Task: estimate the r2SCAN result for the (111) surface of Rb2SbCl6 (Fm-3m) (17.5 Å film).
Answer: mean distance to the nearest neighbour 2.742 Å, distance between the film's outermost nuclei 14.65 Å and shortest distance between two atoms 2.513 Å

Task: estimate the PBE result for the (11-20) surface of rhombohedral gallium aluminum antimonide (Ga2Al3Sb5) (R3m) (4.4 Å thick film).
Answer: mean distance to the nearest neighbour 2.645 Å, distance between the film's outermost nuclei 2.801 Å and shortest distance between two atoms 2.642 Å

Q: What does PBEsol give for the (10-10) surface of hexagonal SiC (P63/mmc) (4.9 Å thick film)?
A: The mean distance to the nearest neighbour is 1.972 Å, the distance between the film's outermost nuclei is 3.877 Å and the shortest distance between two atoms is 1.959 Å.

Task: estimate the PBEsol result for the (110) surface of β-ZrSi (14.0 Å thick film).
Answer: mean distance to the nearest neighbour 2.561 Å, distance between the film's outermost nuclei 12.47 Å and shortest distance between two atoms 2.421 Å

Task: estimate the PBE result for the (001) surface of monoclinic MnCu5 intermetallic (P2/m) (19.0 Å thick film).
Answer: mean distance to the nearest neighbour 2.574 Å, distance between the film's outermost nuclei 16.97 Å and shortest distance between two atoms 2.562 Å

Task: estimate the PBE result for a film, in (001) orientation, of Ni2GeSi (thickness t ≈ 12 Å (ordered-cell indices), Hf substitution at the outermost Ge sites).
Answer: mean distance to the nearest neighbour 2.329 Å, height between the outermost atoms 10.60 Å and distance from a replaced site to the nearest atom of the rest of the film 2.452 Å

Task: estimate the PBEsol result for the (11-20) surface of trigonal In2AlSb2As (P3m1) (8.9 Å thick film).
Answer: mean distance to the nearest neighbour 2.650 Å, distance between the film's outermost nuclei 7.646 Å and shortest distance between two atoms 2.620 Å

Q: What does PBEsol give for the (110) surface of beta-brass (CuZn) (Pm-3m) (6.2 Å film)?
A: The mean distance to the nearest neighbour is 2.497 Å, the distance between the film's outermost nuclei is 4.305 Å and the shortest distance between two atoms is 2.474 Å.

Task: estimate the PBEsol result for the (010) surface of monoclinic indium gallium phosphide (InGa5P6) (Cm) (5.8 Å thick film).
Answer: mean distance to the nearest neighbour 2.354 Å, distance between the film's outermost nuclei 4.597 Å and shortest distance between two atoms 2.327 Å

Q: What does PBE give for the (0001) surface of C40 VSi2 (P6422) (6.4 Å thick film)?
A: The mean distance to the nearest neighbour is 2.501 Å, the distance between the film's outermost nuclei is 4.363 Å and the shortest distance between two atoms is 2.460 Å.

Task: estimate the r2SCAN result for the (001) surface of monoclinic Al4GeO8 (C2/m) (22.8 Å thick film).
Answer: mean distance to the nearest neighbour 1.787 Å, distance between the film's outermost nuclei 21.80 Å and shortest distance between two atoms 1.710 Å

Task: estimate the PBE result for the (11-20) surface of wurtzite ZnTe (P63mc) (8.7 Å thick film).
Answer: mean distance to the nearest neighbour 2.620 Å, distance between the film's outermost nuclei 6.910 Å and shortest distance between two atoms 2.598 Å

Task: estimate the PBE result for the (11-20) surface of rhombohedral Al4P2AsSb (R3m) (6.1 Å thick film).
Answer: mean distance to the nearest neighbour 2.426 Å, distance between the film's outermost nuclei 5.053 Å and shortest distance between two atoms 2.332 Å

Q: What does PBEsol give for the (100) surface of orthorhombic CsTlP2S6 (Imm2) (7.1 Å thick film)?
A: The mean distance to the nearest neighbour is 2.279 Å, the distance between the film's outermost nuclei is 6.466 Å and the shortest distance between two atoms is 1.961 Å.

Task: estimate the PBEsol result for the (111) surface of B32 LiZn (14.0 Å thick film).
Answer: mean distance to the nearest neighbour 2.570 Å, distance between the film's outermost nuclei 12.66 Å and shortest distance between two atoms 2.514 Å

Task: estimate the PBEsol result for the (100) surface of bridgmanite (MgSiO3) (9.9 Å thick film).
Answer: mean distance to the nearest neighbour 1.791 Å, distance between the film's outermost nuclei 9.364 Å and shortest distance between two atoms 1.669 Å

Task: estimate the PBEsol result for the (100) surface of tetragonal BaZnAsF (P4/nmm) (8.4 Å thick film).
Answer: mean distance to the nearest neighbour 2.495 Å, distance between the film's outermost nuclei 6.541 Å and shortest distance between two atoms 2.409 Å

Q: What does r2SCAN give for the (100) surface of TlSe-type TlInS2 (7.7 Å thick film)?
A: The mean distance to the nearest neighbour is 2.676 Å, the distance between the film's outermost nuclei is 6.525 Å and the shortest distance between two atoms is 2.462 Å.

Task: estimate the rev-vdW-DF2 result for a nanosheet of monoclinic titanium tin molybdenum selenide (Ti2Sn2MoSe10) (C2) (2-layer slab) (remark: doubtful: the cells may differ in a second way, such as a distortion that only some of them made, so their differences needn't come from the stated change).
Answer: mean distance to the nearest neighbour 2.535 Å, height between the outermost atoms 9.289 Å and mean spacing of the layers 5.990 Å

Task: estimate the PBEsol result for the (010) surface of monoclinic SnSi4C2Ge3 (Cm) (7.3 Å thick film).
Answer: mean distance to the nearest neighbour 2.028 Å, distance between the film's outermost nuclei 6.621 Å and shortest distance between two atoms 1.783 Å

Task: estimate the PBEsol result for the (10-10) surface of wurtzite CdS (P63mc) (14.3 Å film).
Answer: mean distance to the nearest neighbour 2.479 Å, distance between the film's outermost nuclei 12.31 Å and shortest distance between two atoms 2.400 Å

Task: estimate the PBEsol result for the (010) surface of monoclinic vanadium cobalt nickel silicide (VCo2NiSi2) (P21/m) (7.1 Å thick film).
Answer: mean distance to the nearest neighbour 2.259 Å, distance between the film's outermost nuclei 5.700 Å and shortest distance between two atoms 2.214 Å

Task: estimate the r2SCAN result for the (010) surface of monoclinic mercury phosphide (HgP4) (P21/c) (13.0 Å thick film).
Answer: mean distance to the nearest neighbour 2.258 Å, distance between the film's outermost nuclei 12.11 Å and shortest distance between two atoms 2.143 Å

Task: estimate the PBE result for a film, in (110) orientation, of hafnium carbide (HfC) (roughly 10 Å in thickness, outermost Hf sites occupied by Zr).
Answer: mean distance to the nearest neighbour 2.234 Å, height between the outermost atoms 8.038 Å and distance from a replaced site to the nearest atom of the rest of the film 2.198 Å